Calculations on Li4NiSeO6 [C2] with r2SCAN+U shifted to the HSE06 gap yield a static refractive index n(0) of 1.85, an optical dielectric constant of 3.43, an index of refraction at 589 nm of 1.88, a Δn (long-wavelength limit) of 0.043, a birefringence (λ = 589 nm) of 0.047 and a V-number of 42.

With r2SCAN, we obtain for Mn22FeC6 [Fm-3m] a magnetic moment at the Fe site of 2.44 Bohr magnetons.

Calculations on La2ZrRh4As3 [P-4m2] with r2SCAN yield a wavelength at the reflectance minimum of 520 nm and a reflectance at the local minimum of the reflection spectrum of 44 %.

With r2SCAN, we obtain for ZrCoIrSn [F-43m] a Drude plasma energy ħΩ_p of 0.30 eV, an RMS Fermi velocity of 1.62 ×10⁵ m/s, a product of resistivity and mean free path of 985 ×10⁻¹⁶ Ω m² and a spin polarization of the current of 100 %.